Within r²SCAN with HSE06 band edges, Wᵢ in cubic O₃Sc₂ (remark: a lower state may be missing; spin-orbit coupling matters here, and is left out; less sure for a partly filled d or f shell; an unsure finite-size correction; a charge may not be stable; the host's gap may be too narrow) is found to have a (2+/3+) triple donor level above the valence band of 2.84 eV and a (2+/3+) triple donor level below the conduction band of 2.85 eV.

Within r²SCAN with HSE06 band edges, Co_Li in ferroelectric LiO₃Ta [R3c, rhombohedral] (remark: less sure for a partly filled d or f shell; the carriers may be the host's own; a charge may not be stable; the host's gap is unsure; this method missed its lab check) is found to have a (3+/4+) transition level above the valence band of 0.81 eV and a (3+/4+) transition level below the conduction band of 4.63 eV.

A Be_Al-Zn_Al pair in AlN (minimum-energy configuration at every charge state) was studied in r²SCAN (remark: the spin is unsure; not checked against measurements), where its (-/0) acceptor level above the valence band equals 0.38 eV, its dε(0/-1)/dP, referenced to the VBM equals -11 meV/GPa and its pressure coefficient of the (0/-1) transition level relative to the conduction band, as depth below the CBM equals 53 meV/GPa.

Within r²SCAN+rVV10 with HSE06 band edges, interstitial As in MgZnSe2 [P-4m2] (an ordered alloy) (remark: a lower state may be missing; the guest may have taken a host atom's site; an unsure finite-size correction; a charge may not be stable; the host's gap may be too narrow) is found to have a (2+/3+) triple donor level above the valence band of 0.48 eV and a (2+/3+) triple donor level below the conduction band of 2.47 eV.